* Ta₂CuAl₅ (P4/mmm), neutral missing Ta atom (next to 12 Al), 32-atom host supercell: HSE03 DOS within ~0.4 eV of EF 0.335 states/eV per atom
* LiLa₂FeO₆ (R3̄), Ir replacing Fe, 1 out of 4: r2SCAN+rVV10 (remark: not the ground state) substitution energy E_sub 2.3 eV
* Ba₄Au₂AsP (P2/m), Si replacing P, 1 out of 4: r²SCAN net spin magnetic moment per cell 1 Bohr magnetons, largest on-site spin moment 0.579 Bohr magnetons
* Hf₄SeSTe₆ (P3m1): MACE-MPA-0+D3(BJ) (machine-learned potential) K0 28 GPa
* ZnGa₄Al₅(1 1 0) surface (P2/m), 8.1 Å thick film: HSE (remark: doubtful: it includes the strain energy of another functional's geometry) specific surface energy 0.7 J m-2
* Sn₃Si₃CGe₅ (Cm): r2SCAN+D3(BJ)-ATM DOS within ~0.4 eV of EF 0.038 states/eV per atom
* Mg₂CdHf₃N₆ (P31m): RPA@r2SCAN E_mix (ref. MgHfN₂ and CdHfN₂, both P3m1) 3.027 meV atom⁻¹
* Ru₂PtGa₃, (010)-oriented slab, around 13 Å thick, {110} surface in the parent cubic setting, substitutional Fe on the outermost Ru sites: rMS-RPBEl spin polarisation near the Fermi level -42.06 %, largest on-site spin moment 2.380 Bohr magnetons